Calculated properties

Within r²SCAN on r²SCAN+rVV10 geometries, a surface W atom (bonded to 10 W, and to N of the adsorbate; 0.1 Å above the adsorbate-free surface's top heavy atom) beside intact adsorbed trimethyl(pyrrolidino)silane on bare W(110) (coverage 0.88 per nm²) is found to have a Bader effective charge of tungsten in the ground state of 0.18 e and a Bader charge of W with the core hole (hole charge included) of -0.39 e.